[r2SCAN+rVV10] pristine Ta(110), surface Ta atom (bonded to 10 Ta, and to 2 C and W of the adsorbate; level with the adsorbate-free surface's top heavy atom) beside reacted W(CO)6 (split into C5O5W (on Ta) and CO (on Ta)), coverage = 0.81/nm2 (remark: other products may be lower): shortest bond length Ta-Ta = 2.74 Å, longest bond length Ta-Ta = 3.63 Å, bond length Ta-C (to the adsorbate) = 2.12 Å, bond length Ta-W (to the adsorbate) = 2.72 Å